Simulation summary

formula; symmetry; case; theory; remark; result
the reaction 1/2 [ScI3]2(g) + 4 SiHCl3(g) → ScSi(s) + 3 SiCl3I(g) + 1/2 H2(g) + 3 HCl(g); -; -; rev-vdW-DF2; this method missed its lab check, putting depositions too far uphill; "E_elec(products) − E_elec(reactants) 3.69 eV; Δ_rG at 200 °C, p_i = 1 bar for every gas 2.53 eV; Δ_rG at 300 °C, p_i = 1 bar for every gas 2.30 eV; Δ_rG at 400 °C, p_i = 1 bar for every gas 2.08 eV"
RbNbO3 (structure type: defect pyrochlore); -; stress-free, space group Cc; HSE06 on r2SCAN+rVV10 geometries; "not checked against measurements; the defect-pyrochlore cell's phonons weren't tested"; theoretical bandgap 4.80 eV
aqueous oxidation of the Si-As bond of SiH2(OH)-AsH2 (a cluster model of arsenic-doped silicon) by peracetic acid with HF; -; 3 further explicit waters, etchant at 1 mol/L, its parts already together, multistep oxidation; r2SCAN-D4/SMD//B3LYP-D4; this method missed its lab check; "ΔG of the reactant complex vs. separated reactants (25 °C) 12.5 kJ mol⁻¹; Gibbs free energy of the first transition state (Si-O bond formation and H transfer) relative to the separated reactants at 25 °C 57.0 kJ mol⁻¹; G_rel of the intermediate (adduct, 25 °C, separated reactants as reference) 54.6 kJ mol⁻¹; Gibbs energy of the second transition state relative to the separated reactants, As-O forms, Si-As breaks, O-O breaks and 2 H transfers, 25 °C 43.8 kJ mol⁻¹; ΔG of the product complex vs. separated reactants (25 °C) -371.2 kJ mol⁻¹"
SiO2 (amorphous, 4.1 surface OH per nm²); -; "Si atom (in a molecule with no bond to the surface; bonded to 4 I) of intact adsorbed SiI4, coverage 0.69 per nm²"; r2SCAN on r2SCAN+rVV10 geometries; "one small patch, and a learned potential made the glass; the surface is metastable, as it has a lower form"; "Si Bader charge (ground state) 1.90 e; final-state Bader charge of Si, including the core-hole charge 0.37 e; gain in QTAIM electron population of the adsorbate due to the core hole (exaggerates the charge transfer) 0.08"
ZnTe; F-43m, No. 216; decohesion between adjacent (111) planes, with a stepped cut in a cell of 8.65 × 8.65 Å at 60°; r2SCAN+rVV10 on r2SCAN geometries; "not checked against measurements; may depend on the slab's thickness"; relaxed work of separation W_sep for the lowest-energy structure found with r2SCAN (both surfaces combined) 1.083 J/m2
zinc-blende GaAs; F-43m; S on As's site next to interstitial H, charge +1, spin 1/2, about C3v symmetry, nucleus: S with 1 H at 1.60 Å and 3 Ga at 2.45 Å, part of the defect and with the most spin; PBEsol on HSE06 geometries; "this charge is never the stable one; the isotropic part lacks core polarization"; "isotropic ³³S hyperfine constant 70.9 MHz; anisotropic ³³S hyperfine parameter b (A∥ = a + 2b) 27.6 MHz"
ordered Hf0.5Zr0.5O2; Pc, No. 7; Zr-site Y neighboring O-site N, polar orthorhombic phase, Hf and Zr in alternate (001) planes, charge +2, at a 3-fold site of O, C1 symmetry, local vibrational mode: the only one; r2SCAN meta-GGA; "its lab check passed, but had no case like this; the structure may be metastable in r2SCAN"; harmonic wavenumber shift Δν for ¹⁵N-for-¹⁴N substitution at the defect's nitrogen atom -20.5 1/cm
missing O atom near the interface of amorphous La2O3 with amorphous HfO2; -; 5.8 Å into the amorphous La2O3 from interface 2, at a site bonded to 4 La, Fermi level at the VBM of amorphous La2O3, against O2 molecules; HISS; "one site in one model; includes a wider rearrangement of the stack; not converged with the cell's size; not checked against measurements"; defect formation energy in charge state 0 6.38 eV
single oxygen vacancy flanked by 2 N that substitute for 2 O, near the interface of amorphous La2O3 on amorphous SiO2; -; 1.8 Å into the amorphous La2O3 from interface 1; HSE06 hybrid DFT; "one site in one model; involves a charge at which two N have bonded as N2 or its anion; the defect moves or rebonds away from this site"; "spin-only total magnetic moment of the supercell, charge state +3 1 μB; largest atomic Hirshfeld spin population, on N, charge state +3 0.37 μB"
(001)-oriented polar orthorhombic Hf0.5Zr0.5O2 (space group Pca2_1) between short-circuited titanium-terminated TiN(111) electrodes; -; 8 cation planes thick, ordered alloy, rock-salt TiN strained to fit the film, abrupt single-domain model, polarization counted from cubic fluorite, with 1/2 O removed and 1/2 N added for each outermost cation at its top interface, at the bottom electrode; r2SCAN+rVV10; "this method missed its lab check; includes any change in the interface's bonding"; "change in electron Schottky barrier height on polarization reversal (P away from minus toward the electrode) 0.59 eV; effective screening length λ_eff 0.054 angstrom"
rutile GeO2 (P42/mnm) doped with Si on 6.25% of the Ge sites (2.2×10²¹ cm⁻³); -; periodic array of neutral dopants, at the undoped r2SCAN lattice, no spin-orbit coupling; HSE06 on r2SCAN geometries; this method missed its lab check; theoretical E_g(doped) − E_g(undoped), taken between host-like band edges -0.001 eV
gaseous InCl2(OSiMe3); -; name: dichloro(trimethylsiloxo)indium; G0W0@ωB97X-D3(BJ)//ωB97X-D3(BJ); not checked against measurements; "binding energy of occupied level 14, counted from the highest, with levels of like energy grouped 24.4 eV; binding energy of occupied level 15, counted from the highest, with levels of like energy grouped 25.9 eV; binding energy of occupied level 16, counted from the highest, with levels of like energy grouped 26.2 eV; binding energy of occupied level 17, counted from the highest, with levels of like energy grouped 26.4 eV; binding energy of occupied level 18, counted from the highest, with levels of like energy grouped 29.8 eV"
monoclinic ZrO2; P21/c, No. 14; H at an interstitial site neighboring Zr-site Ca, charge 0, spin 1/2, about C1 symmetry, nucleus: O with 2 Zr at 2.09 to 2.14 Å, 1 O at 2.30 Å and 1 Ca at 2.50 Å, with the most spin; PBEsol on HSE06 geometries; this charge is never the stable one; "Fermi contact hyperfine coupling a_iso of ¹⁷O -31.4 MHz; ¹⁷O anisotropic HFCC A_aniso (A∥ = A_iso + 2A_aniso) -75.8 MHz; oxygen-17 quadrupole coupling constant (QCC) -8.19 MHz; net spin within the atom's Voronoi cell 0.508 electrons"
the reaction Ru(C2H5)Cp(CO)2* → Ru(cyclo[CCHCHCHCH])(C2H5)(CO)2* + H* on Ru(10-15) precovered with 8.9 CO per nm²; -; 1.69 nm² cell; rev-vdW-DF2; "this method missed its lab check on clean surfaces' barriers; the barrier may be far too high, as the path may not begin at the reactant's lowest pose; it binds differently on the clean surface"; coverage-induced shift of the transition-state energy from its clean-surface value, both relative to the gas phase 1.92 eV
amorphous In-Zn-O with In:Zn = 5:1; -; "H atom (neighbours In at 1.82 Å (which has 6 O), In at 2.24 Å (4 O), In at 2.26 Å (5 O); nearest O at 2.27 and 2.41 Å) at an O vacancy with one H 2.3 Å away (charge 0; as H on metal; the missing O was bonded to 3 In; the metals nearest to the vacant site are In at 1.9 Å, In at 2.1 Å, In at 2.2 Å, In at 2.9 Å and In at 3.3 Å)"; LAK on r2SCAN geometries; "a learned potential made the glass; it may ionize in a larger cell; this form is never the stable one in HSE06"; spin-up minus spin-down s-electron count in the atomic PAW sphere 0.021 electrons
wurtzite AlN; P63mc; C on N's site next to Ga on Al's site, charge -1, C3v symmetry; PBEsol at r2SCAN's lattice; -; mean separation of the defect's carbon atom from 3 neighbouring aluminum atoms 1.891 angstrom
(0001)-oriented β-Si3N4 with surface concentrations of 6.0 × 10¹⁴ NH2/cm² and 6.0 × 10¹⁴ NH/cm²; -; "N atom (in a molecule with no bond to the surface; bonded to 2 C and Hf; one of 4 alike) of intact adsorbed Hf(NEt2)4, coverage 0.67 per nm²"; r2SCAN on r2SCAN+rVV10 geometries; -; "N Bader charge (ground state) -1.31 e; final-state Bader charge of N, including the core-hole charge -1.20 e; gain in QTAIM electron population of the adsorbate due to the core hole (exaggerates the charge transfer) 0.06; difference between the highest and lowest initial-state N 1s shifts of like atoms 0.32 eV"
gas-phase conversion of CuI to Cu(SiCl3) via silylation by Si2Cl6 with release of SiCl3I; -; -; transition-state theory with Eckart tunneling on ωB97M-V//ωB97X-D3(BJ); not checked against measurements; "log10 of the per-collision reaction probability at 100 °C in the high-pressure limit -8.4; log10 of the per-collision reaction probability at 200 °C in the high-pressure limit -7.7; log10 of the per-collision reaction probability at 300 °C in the high-pressure limit -7.3; log10 of the per-collision reaction probability at 400 °C in the high-pressure limit -6.9"
pristine bixbyite-type Y2O3(111); -; "O atom (in CH3O; bonded to C, and to 2 Y of the surface) of reacted MeOH (split into CH3O (on Y) and H (on O)), coverage 0.52 per nm²"; HSE06 ΔSCF on r2SCAN+rVV10 geometries; "not checked against measurements; other products may be lower"; O 1s BE shift from O bonded to H and C in methanol vapor -3.54 eV
Ru2Al3; I4/mmm, No. 139; carbon trapped by the aluminum vacancy, the lowest of the inequivalent Al sites, C next to 4 Ru and 1 Al; r2SCAN meta-GGA; -; "ħω_min of the three C normal modes (frozen host) 64 meV; second-lowest of the three local vibrational mode energies of C (host atoms fixed) 67 meV; highest vibrational mode energy ħω of C (host atoms fixed) 67 meV"
RuAl; Pm-3m, No. 221; kink in the [1-11]-oriented step on the (110) surface, unreconstructed, from the vicinal (6 5 -2) surface with kinks 8.6 Å apart and terraces 8.0 Å wide, the sort of kink that has 0.5 fewer Al atoms than the crystal and its terraces would have, for the Al atom with 9 neighbours within 3.09 Å; DFT (PBEsol); -; "displacement Δz from the ideal bulk site along the outward normal of the vicinal surface 0.05 angstrom; mean bond-length relaxation (d − d_bulk)/d_bulk -0.3 %"
an adatom of Ni on the Se face on free-standing monolayer MoSSe (Janus 2H); -; -; r2SCAN+rVV10; not checked against measurements; formation energy for charge state q = 0, with μ_Ni from face-centered cubic Ni 2.11 eV
bare W(110); -; "surface W atom (bonded to 10 W, and to F and C of the adsorbate; 0.1 Å above the adsorbate-free surface's top heavy atom) beside reacted CF2 (split into CF (on W) and F (on W)), coverage 0.88 per nm²"; RPBE ΔSCF on r2SCAN+rVV10 geometries; "its lab check passed, but had no case like this; other products may be lower"; "binding energy of the W 4f7/2 photoemission line (zero at the Fermi level, calibrated using one measured line) 31.49 eV; XPS chemical shift of W 4f7/2 from the substrate component 0.10 eV"
amorphous In-Ga-O with In:Ga = 1:1; -; "O atom (of a hydroxyl; neighbours Ga at 1.92 Å (which has 4 O), In at 2.17 Å (5 O); H at 0.974 Å; 0.97 Å from the defect) at interstitial H (charge -1; as a hydroxyl; nearest metals Ga at 2.4 Å, In at 2.7 Å, In at 2.8 Å, Ga at 3.0 Å and Ga at 3.1 Å)"; r2SCAN ΔSCF; "a learned potential made the glass; it may ionize in a larger cell; metals trap two of the electrons, and in HSE06 such forms are almost never as stable as charge +1; without the cell's charged background, about 0.2 eV higher per unit of positive charge"; O 1s core-level shift (CLS) from the mean O binding energy in the pristine film 1.68 eV
adsorbate-free Al(111); -; "band of the C-C stretch of CH bonded to two C and Ru (mixed with the bend of CH bonded to two C and Ru; the higher in wavenumber of 2 such; 2 modes per cell) at the reacting site after the step RuCp2 → Ru(C5H5)* + C5H5*, 1.1 nm² cell"; r2SCAN+rVV10; "not checked against measurements; the product may have lower forms"; absolute IR intensity A per cell (E-field perpendicular to the surface) 0.2 km/mol
bare β-Ga2O3(010); -; "surface Ga atom (bonded to H and 3 O; 0.2 Å below the adsorbate-free surface's top heavy atom) beside reacted B2H6 (split into B2H5 (on O) and H (on Ga)), coverage 0.73 per nm²"; PBEsol ΔSCF on r2SCAN+rVV10 geometries; "its lab check passed, but had no case like this; the surface is metastable, as it has a lower form; other products may be lower"; XPS chemical shift of Ga 2p3/2 from the substrate component -0.34 eV
GaN(10-10) (clean surface); -; I atom (bonded to Ga of the surface) of reacted SiH2I2 (split into H2ISi (on Ga and N) and I (on Ga)), coverage 1.01 per nm²; PBEsol ΔSCF on r2SCAN+rVV10 geometries; "not checked against measurements; other products may be lower"; E_B(I 3d5/2) − E_B(I 3d5/2, I bonded to Si in SiH2I2 gas) -2.07 eV
fluorinated m-HfO2(-111) (18.3 F/nm²); -; one impact of a neutral 25 eV He atom, incident along the normal, on a line that passes 1.14 Å from F 1.0 Å above the top and 1.30 Å from Hf 0.5 Å below the top, slab at 0 K; r2SCAN molecular dynamics; "the slab is thin for this impact; one trajectory, not a mean"; largest depth attained by He along the inward normal from the uppermost host atom (negative above it) 6.48 angstrom
Si dangling-bond center (•Si≡N3) with its Si replaced by As near the interface between SiO2 and the underlying Si3N4; -; 6.8 Å into the amorphous Si3N4 from interface 1; HSE06 hybrid DFT; one site in one model; "spin-only total magnetic moment of the supercell, charge state -1 1 μB; nearest-neighbour distance of the As atom (As–N), q = -1 1.905 angstrom; intrinsic atomic orbital (IAO) partial charge of As in charge state -1 0.66 e; largest atomic Hirshfeld spin population, on As, charge state -1 0.55 μB"
gas-phase Cp protonolysis CpTa(CO)4 + CH3OH → Ta(CH3O)(CO)4 + CpH; -; -; transition-state theory with Eckart tunneling on r2SCAN-D4//ωB97X-D3(BJ); the same calculation in ωB97M-V missed its lab check on rates; "log₁₀ of the rate coefficient in cm³ molecule⁻¹ s⁻¹ at 100 °C in the high-pressure limit -26.9; log₁₀ of the rate coefficient in cm³ molecule⁻¹ s⁻¹ at 200 °C in the high-pressure limit -24.3; log₁₀ of the rate coefficient in cm³ molecule⁻¹ s⁻¹ at 300 °C in the high-pressure limit -22.6; log₁₀ of the rate coefficient in cm³ molecule⁻¹ s⁻¹ at 400 °C in the high-pressure limit -21.4"
amorphous indium gallium zinc oxide with an atomic ratio of In:Ga:Zn = 2:3:1; -; O atom (neighbours Ga at 1.81 Å (which has 4 O), Ga at 1.97 Å (6 O), In at 2.16 Å (6 O)), defect-free, quenched sample 4, 1 eV broadening, energy scale calibrated to ZnO's measured peak; r2SCAN with half a core hole; "such values missed their lab check; a learned potential made the glass"; "oxygen K-edge photoabsorption onset (defined by σ reaching 0.25 Mb) 532.15 eV; O K-edge XAS centroid (528–548 eV) 539.04 eV; photon energy of the 1st of 2 absorption maxima at the oxygen K edge 535.0 eV; absorption peak position E_peak at the O K edge (peak 2 of 2) 538.7 eV"
amorphous In-Ga-Zn oxide (In:Ga:Zn = 10:1:1); -; O atom (bonded to 3 In at 2.11 to 2.17 Å), defect-free, quenched sample 7; HSE06 on r2SCAN geometries; "such values missed their lab check; a learned potential made the glass; the sign means little, as η is near 1"; ¹⁷O quadrupolar coupling constant C_Q 2.11 MHz